Calculated properties

Calculations on an Y$_{2}$Si$_{3}$O$_{3}$N$_{4}$(101) slab (space group No. 113) with r2SCAN yield an ionization potential of 4.74 eV.